Computed values

α-quartz O2Si [#154], C(Si)-Sn(Si) complex, charge +1, C1 symmetry, local vibrational mode: the 2nd highest of 2 by PBEsol at r2SCAN's lattice (remark: its lab check passed, but had no case like this) -> ν_harm 1459 cm-1
(0001) surface of β-Si3N4 bearing 6.0 NH2 and 6.0 NH per square nanometer, band of the symmetric N-H stretch of NH2 bonded to Si (one mode per cell) at the reacting site before the step N-MoF5* + NH3 → N-MoF4(NH2)* + HF (earlier: MoF6 binds at N-H and loses F as HF; one surface proton had also moved), 1.5 nm² cell by rev-vdW-DF2 (remark: such values missed their lab check in r2SCAN+rVV10) -> ν̃_harm 3402 cm-1
H-capped (001) face of silicon with 2×1 periodicity, band of the scissor of BH2 bonded to Ge and Si (one mode per cell) at the reacting site after the step BH3(g) + H* → BH2* + H2(g) (at a surface Ge atom next to Si), 2.4 nm² cell by r2SCAN+rVV10 (remark: the product may have lower forms) -> ν̃_harm 1084 cm-1, harmonic frequency with H replaced by D 827 cm-1
sapphire (Al2O3), Ge(Al)-H(i) complex, charge 0, C3 symmetry, local vibrational mode: the highest of 2, mainly a stretch of Ge-H by RPBE at r2SCAN's lattice -> ν_harm 2283 cm-1
hydroxylated monoclinic HfO2(-111), with 2.3 terminal OH and 2.3 bridging OH per nm², gain peak (mostly the O-H stretch of OH bonded to two Hf) in the infrared difference spectrum (after less before, reacting groups only, field normal to the surface, 20 cm-1 line width) of the step OH* + CF3COOH → O2CCF3* + H2O, 1.3 nm² cell by r2SCAN+rVV10 (remark: such values missed their lab check in r2SCAN+rVV10; the product may have lower forms) -> ν̃_harm 3794 cm-1